First-principles data

the reaction Mo((CH3)3CN)2Cl2* → Mo(CH3C(CH2)(CH3)N)((CH3)3CN)Cl2* + H* on Mo(110) precovered with 9.1 NH per nm², 1.75 nm² cell by RPBE//rev-vdW-DF2 (remark: the layer has a lower arrangement that the search missed; the layer rearranges into a higher form than its reference, and a lower one may exist) -> transition-state level on the energy profile, with the gas-phase reactant as zero 1.75 eV, transition-state energy relative to that on the clean surface, both referenced to the gas phase 3.21 eV
reaction (CH<sub>3</sub>)<sub>3</sub>CNH<sub>2</sub>* → CH<sub>3</sub>C(CH<sub>2</sub>)(CH<sub>3</sub>)NH<sub>2</sub>* + H* on Ru(0001) precovered with 1.3 DMPD per nm², 1.59 nm² cell, dmpd: 2,4-dimethylpentadienyl by r2SCAN+rVV10//rev-vdW-DF2 (remark: the same calculation in rev-vdW-DF2 missed its lab check on clean surfaces' barriers; any barrier to entering the layer is left out) -> transition-state level on the energy profile, with the gas-phase reactant as zero -0.77 eV
reaction RhCp(CO)2* → Rh(cyclo[CCHCHCHCH])(CO)2* + H* on Rh(211) precovered with 7.9 O per nm², slab cell with a surface area of 1.78 nm² by RPBE//rev-vdW-DF2 (remark: the layer rearranges into a higher form than its reference, and a lower one may exist) -> transition-state level on the energy profile, with the gas-phase reactant as zero 1.44 eV